Calculated properties

Formula; Space group; Theory; Mean density of states in a window of roughly ±0.2 eV centred on EF [states/eV per atom]; Direction-averaged ωp [eV]; ρ × λ (directional average) [10⁻¹⁶ Ω m²]
Ga3Mg; Pm-3m, #221; r2SCAN meta-GGA; 0.327; 9.775; 7.597